tetragonal HfIr2Sc in P4/mmm, Ta atom occupying a Sc lattice site (Ta_{Sc}), on 1 of 8 sublattice sites
functional: r2SCAN+SOC
energy of substitution: 1.70 eV

Ba2Au3SnSb4 in C222, Ca substituting for Ba, 1 in 6
functional: r2SCAN
energy of substitution: 1.14 eV

trigonal PtS10Sn2Zr2 in P-3m1, Sc atom occupying a Zr lattice site (Sc_{Zr}), on 1 of 6 sublattice sites
functional: PET-OMat-S+D3(BJ) (machine-learned potential)
energy of substitution: 0.27 eV

Al4Zr2C5 in R-3m, Cl substituting for C (next to 3 Al and 3 Zr), 1 in 20
functional: PBEsol
energy of substitution: -0.39 eV

monoclinic Ge2Se8SiSn in P2, In atom occupying a Ge lattice site (In_{Ge}) (site 2 of 2), on 1 of 8 sublattice sites
functional: MACE-MPA-0 (machine-learned potential)
energy of substitution: -0.10 eV

rhombohedral As3PSc8Se4 in R-3m, Cl atom occupying a Se lattice site (Cl_{Se}) (site 1 of 2), on 1 of 8 sublattice sites
functional: r2SCAN
energy of substitution: 0.61 eV

Mg2GeO4 in Fd-3m, Si substituting for Ge, 1 in 8
functional: r2SCAN
energy of substitution: -3.16 eV

tetragonal Cu4O3 in I4_1/amd, Cl atom occupying an O lattice site (Cl_{O}) (site 1 of 2), on 1 of 12 sublattice sites
functional: PBEsol
remark: doubtful: it relaxed to a cell whose proportions differ from the given one's by over 8%
energy of substitution: 2.08 eV

hafnon (hafnium silicate), Re atom occupying a Hf lattice site (Re_{Hf}), on 1 of 8 sublattice sites
functional: LDA
remark: doubtful: it includes the strain energy of another functional's geometry
energy of substitution: 10.23 eV

LaFBrI in R3m, Te substituting for I, 1 in 7
functional: HSE06+D3(BJ)
remark: doubtful: it includes the strain energy of another functional's geometry
energy of substitution: 2.83 eV

monoclinic Cd3HgSe2Te2 in Pm, Sb atom occupying a Se lattice site (Sb_{Se}) (next to 3 Cd and 1 Hg), on 1 of 8 sublattice sites
functional: r2SCAN
energy of substitution: 1.87 eV

TlSe-type GaInTe2 in I4/mcm, Si atom occupying an In lattice site (Si_{In}), on 1 of 8 sublattice sites
functional: PBEsol
remark: doubtful: the cell's symmetry or starting geometry may have kept it from a lower structure
energy of substitution: 2.06 eV